4H-SiC (P63mc) with a substitutional Pb concentration of 1.3×10²¹/cm³ (2.78% of C lattice sites) (charge-neutral periodic doping, hexagonal site bonded to 4 silicon atoms, cell fixed to the undoped r2SCAN lattice, dopant site symmetry 3m, no spin-orbit interaction) was studied in TASK on r2SCAN geometries (remark: not checked against measurements; another form is close in energy, and other methods may prefer it), where its calculated ε̄ − E$_{V}$ of the second-lowest in-gap impurity band equals 1.14 eV, its calculated second-lowest in-gap impurity band bottom above the VBM equals 0.90 eV, its calculated upper edge of the second-lowest in-gap impurity band relative to the VBM equals 1.89 eV, its occupation fraction of the 2nd-lowest gap-state impurity band equals 100 %, its on-site Pb contribution to the second-lowest impurity band in the forbidden gap equals 33 % and its lead-neighbour weight of the 2nd-lowest impurity band in the gap equals 21 %.

Within TASK on r2SCAN geometries, GaN:As (P63mc, [As] = 2.7×10²¹ cm⁻³, 6.25% of N sites) (neutral dopants arranged periodically, fixed undoped r2SCAN cell, without spin-orbit interaction) (remark: not checked against measurements; the valence band edge is ill-defined) is found to have a calculated ε̄ − E$_{V}$ of the second-lowest in-gap impurity band of 0.68 eV, a calculated second-lowest in-gap impurity band bottom above the VBM of -0.03 eV, a calculated upper edge of the second-lowest in-gap impurity band relative to the VBM of 1.23 eV, an occupation fraction of the 2nd-lowest gap-state impurity band of 100 %, an on-site As contribution to the second-lowest impurity band in the forbidden gap of 30 % and an arsenic-neighbour weight of the 2nd-lowest impurity band in the gap of 25 %.

Within r2SCAN, GaN:Sb (P63mc, [Sb] = 1.2×10²¹ cm⁻³, 2.78% of N sites) (neutral dopants arranged periodically, fixed undoped r2SCAN cell, without spin-orbit interaction) (remark: not checked against measurements) is found to have a calculated ε̄ − E$_{V}$ of the second-lowest in-gap impurity band of 1.09 eV, a calculated second-lowest in-gap impurity band bottom above the VBM of 0.96 eV, a calculated upper edge of the second-lowest in-gap impurity band relative to the VBM of 1.29 eV, an occupation fraction of the 2nd-lowest gap-state impurity band of 100 %, an on-site Sb contribution to the second-lowest impurity band in the forbidden gap of 37 % and an antimony-neighbour weight of the 2nd-lowest impurity band in the gap of 17 %.